Simulation summary

formula; case; functional; remark; result
Ga on Hf's site near the interface of amorphous HfO2 on amorphous InGaZn4O7; 6.0 Å into the amorphous HfO2 from interface 2, at a site bonded to 6 O; hybrid DFT (HSE06); "one site in one model; one charge is only metastable; the glass itself may hold the carrier; involves a charge at which the stack's own anions bond to each other; not converged with the cell's size; this method missed its lab check"; "transition level above valence band of amorphous InGaZn4O7 (+3/+2) -0.02 eV; transition level below conduction band of amorphous InGaZn4O7 (+3/+2) 2.50 eV; transition level above valence band of amorphous HfO2 (+3/+2) -0.17 eV; transition level below conduction band of amorphous HfO2 (+3/+2) 5.73 eV"
interstitial O near the a-Al2O3/a-InGaZn4O7 interface; 0.1 Å into the amorphous Al2O3 from interface 1, bonded to 2 O at charge +2, bonded to 2 Al + 3 Zn at charge -2; hybrid DFT (HSE06); "one site in one model; a metastable level; the defect moves or rebonds away from this site; not converged with the cell's size; its depth differs with its charge; this method missed its lab check"; transition level above valence band of amorphous InGaZn4O7 (+2/-1) 1.21 eV